Q: What does r²SCAN give for amorphous Mg59Si41 oxide (remark: a learned potential made the glass)?
A: The form. energy is -2.931 eV per atom.

Task: estimate the r²SCAN+rVV10 result for melt-quenched amorphous As₂₂Te₆₆Se₁₂ (remark: a learned potential made the glass; this method failed its lab check; its conductivities tend to be low).
Answer: thermal conductivity (Allen-Feldman, 300 K) 0.138 W m⁻¹ K⁻¹ and thermal diffusivity (300 K) 0.116 mm²/s

Q: What does HSE give for the H interstitial in melt-quenched amorphous La₁₈.₁₈Hf₁₈.₁₈O₆₃.₆₄ (arithmetic mean over sites) (remark: this method failed its lab check; a learned potential made the glass; the carrier often lies away from the defect)?
A: The E(0/+) - E_VBM is 4.67 eV, the E_CBM - E(0/+) is 0.66 eV, the E(−/0) - E_VBM is 2.55 eV and the E_CBM - E(−/0) is 2.78 eV.

Task: estimate the r²SCAN+rVV10 result for amorphous B66N26C8 at 3.087 g/cm³ (remark: a learned potential made the glass; the glass is under strong stress; this method failed its lab check; its conductivities tend to be low).
Answer: 600 K thermal conductivity by the Allen-Feldman (AF) method 3.26 W m⁻¹ K⁻¹

Q: What does r²SCAN+rVV10 give for melt-quenched amorphous 90.5Al₂O₃·9.5SrO (remark: a learned potential made the glass)?
A: The specific heat capacity in the harmonic approximation at 500 K is 0.962 J/g·K and the specific heat capacity in the harmonic approximation at 600 K is 1.01 J/g·K.

Q: What does r²SCAN+rVV10 give for melt-quenched amorphous 69.5Ta₂O₅·30.5SiO₂ (remark: a learned potential made the glass; this method failed its lab check; its conductivities tend to be low)?
A: The 600 K thermal conductivity by the Allen-Feldman (AF) method is 0.748 W m⁻¹ K⁻¹.

Task: estimate the r²SCAN+rVV10 result for amorphous Si6Se94 (remark: a learned potential made the glass; this method failed its lab check; its conductivities tend to be low).
Answer: 100 K thermal conductivity by the Allen-Feldman (AF) method 0.124 W m⁻¹ K⁻¹, 150 K thermal conductivity by the Allen-Feldman (AF) method 0.130 W m⁻¹ K⁻¹, 200 K thermal conductivity by the Allen-Feldman (AF) method 0.132 W m⁻¹ K⁻¹, 250 K thermal conductivity by the Allen-Feldman (AF) method 0.133 W m⁻¹ K⁻¹, 400 K thermal conductivity by the Allen-Feldman (AF) method 0.135 W m⁻¹ K⁻¹ and 500 K thermal conductivity by the Allen-Feldman (AF) method 0.135 W m⁻¹ K⁻¹

Q: What does r²SCAN+rVV10 give for melt-quenched amorphous 33.3Ga₂O₃·40GeO₂·26.7WO₃ (remark: a learned potential made the glass)?
A: The Cahill-Pohl minimum thermal conductivity at room temperature is 0.74 W m⁻¹ K⁻¹, the high-T Cahill-Watson-Pohl minimum thermal conductivity is 0.80 W m⁻¹ K⁻¹, the longitudinal sound velocity is 4.01 km s⁻¹ and the transverse speed of sound is 2.23 km s⁻¹.

Q: What does r²SCAN give for melt-quenched amorphous 43HfO₂·31TiO₂·26ZrO₂ (remark: a learned potential made the glass)?
A: The total dielectric constant (electronic + ionic) is 23.442.

Task: estimate the HSE result for N on O's site in amorphous La2O3 (mean over sites) (remark: this method failed its lab check; a learned potential made the glass).
Answer: effective U for charge state 0 -0.61 eV

Q: What does r²SCAN+rVV10 give for melt-quenched amorphous Ge₇Sb₃₅Te₅₈ (remark: a learned potential made the glass; this method failed its lab check; its conductivities tend to be low)?
A: The thermal conductivity (Allen-Feldman, 300 K) is 0.159 W m⁻¹ K⁻¹ and the thermal diffusivity (300 K) is 0.137 mm²/s.

Task: estimate the r²SCAN+rVV10 result for melt-quenched amorphous In₇Ge₉Te₇₂S₁₂ (remark: a learned potential made the glass).
Answer: specific heat capacity in the harmonic approximation at 100 K 0.177 J/g·K, specific heat capacity in the harmonic approximation at 150 K 0.199 J/g·K, specific heat capacity in the harmonic approximation at 200 K 0.209 J/g·K, specific heat capacity in the harmonic approximation at 250 K 0.215 J/g·K, specific heat capacity in the harmonic approximation at room temperature 0.218 J/g·K and specific heat capacity in the harmonic approximation at 400 K 0.221 J/g·K